Simulation summary

According to OFR2, Zn6Zr4NbTi (I4/mmm, tetragonal) (remark: doubtful: it includes the strain energy of another functional's geometry) has a ΔE_mix vs. P4/mmm TiZr2Zn3 and P4/mmm NbZr2Zn3 of 9.720 meV/atom.